surface step MoI$_{4}$* + H* ⟶ MoI$_{3}$* + HI* on Mo$_{5}$Si$_{3}$(110) terminated by Si; RPBE//rev-vdW-DF2 (remark: this method puts whole depositions too far uphill); ΔE$_{rxn}$ (species adsorbed separately) -0.17 eV
*C$_{2}$H$_{2}$ → *CHC + *H on Mo(110) predosed with oxygen to 10.7 atoms nm⁻², 1.12 nm² of surface per periodic cell; rev-vdW-DF2 (remark: not checked against measurements; the layer rearranges into a lower form than its reference; the layer has a lower arrangement that the search missed); ΔE$_{rxn}$ (species adsorbed separately) 0.65 eV
the reaction CH3CH* → CH3C* + H* on Ir(111); optB88-vdW//rev-vdW-DF2 (remark: not checked against measurements); ΔE$_{rxn}$ (species adsorbed separately) -0.91 eV
the reaction C2H2* → CHC* + H* on Si-terminated TiSi(210) (axes b < c < a); rev-vdW-DF2 (remark: not checked against measurements); ΔE$_{rxn}$ (species adsorbed separately) 0.61 eV
the reaction CH3C(CH2)CH3* → CH3C(CH2)CH2* + H* on Si-terminated tetragonal WSi2(112); rev-vdW-DF2 (remark: not checked against measurements); ΔE$_{rxn}$ (species adsorbed separately) -0.36 eV
Al–N(CH$_{3}$)$_{2}$ bond scission in Al(N(CH$_{3}$)$_{2}$)2Cl* yielding Al(N(CH$_{3}$)$_{2}$)Cl* and N(CH$_{3}$)$_{2}$* on the Al/Co-terminated CoAl(110) slab; rev-vdW-DF2 (remark: this method puts whole depositions too far uphill); ΔE$_{rxn}$ (species adsorbed separately) 0.05 eV
amorphous sp²-bonded BN, reaction B-N + H2 → B-H + H-N of one molecule with one B-N bond, lowest found in a search over such bonds; r2SCAN+rVV10 (remark: this method missed its lab check on reaction energies; the glass is a bond-switching model); ΔE$_{rxn}$ (vs. free molecule + empty glass, negative = favourable) -2.57 eV
bare Si(100) slab with buckled Si–Si dimers in p(2×2) periodicity, reaction Si2H6 → SiH3* + SiH3*, cell footprint 1.18 nm²; r2SCAN+rVV10 (remark: not checked against measurements); reaction energy from the separated reactants to the adsorbed products -2.58 eV
CH$_{3}$C(CH$_{2}$)CH$_{2}$* dissociation to CH$_{3}$C(CH)CH$_{2}$* + H* on the RhAl(110) surface exposing both Al and Rh; rev-vdW-DF2 (remark: not checked against measurements); ΔE$_{rxn}$ (species adsorbed separately) 0.35 eV
the reaction SiF2* → SiF* + F* on Si-terminated Mo3Si(110); optB88-vdW//rev-vdW-DF2 (remark: not checked against measurements); ΔE$_{rxn}$ (species adsorbed separately) 0.20 eV
dissociation of adsorbed CO$_{2}$ into adsorbed CO and O on Mo/Si-terminated tetragonal MoSi$_{2}$(110); rev-vdW-DF2 (remark: not checked against measurements); ΔE$_{rxn}$ (species adsorbed separately) -1.32 eV
bare (0001) face of ruthenium, reaction Ru(PhEt)(Et-chd) → Ru(PhEt)* + Et-chd* (Ru(PhEt)(Et-chd) = (1-ethyl-1,4-cyclohexadiene)(ethylbenzene)ruthenium) at a full inhibitor layer of trimethoxy(propyl)silane (bound by Si(nPr)(OMe)3 → SiC6H15O3* + ½ H2; 1.9 per nm²), cell footprint 1.57 nm²; optB88-vdW//r2SCAN+rVV10 (remark: not checked against measurements; a spectator ligand has slipped on or left its metal; the inhibitors move aside, over an unknown barrier); reaction energy from the separated reactants to the adsorbed products -0.18 eV
dissociation of adsorbed SiClN(CH$_{3}$)$_{2}$ into adsorbed N(CH$_{3}$)$_{2}$ and SiCl on the Si-terminated NbSi$_{2}$(10-12) surface; r2SCAN+rVV10//rev-vdW-DF2 (remark: not checked against measurements); ΔE$_{rxn}$ (species adsorbed separately) -0.41 eV
the reaction CHCC* → CH* + C2* on Cu(111); rev-vdW-DF2 (remark: not checked against measurements); ΔE$_{rxn}$ (species adsorbed separately) 1.08 eV
reaction Me-amd* → CH3NC(CH3)NCH2* + H* on Rh(111), Me-amd: N,N'-dimethylacetamidinate; rev-vdW-DF2 (remark: not checked against measurements); ΔE$_{rxn}$ (species adsorbed separately) -0.38 eV
amorphous SiO$_{2}$ film surface with an areal OH density of 4.1/nm², reaction EtOH → OEt* + H* (by O-H scission, opening one of the surface's Si-O bonds; EtOH = ethanol), cell footprint 1.45 nm²; HSE06-D3(BJ)//r2SCAN+rVV10 (remark: not checked against measurements; one patch of a glass that a learned potential made; the slab has a lower form); reaction energy from the separated reactants to the adsorbed products -0.76 eV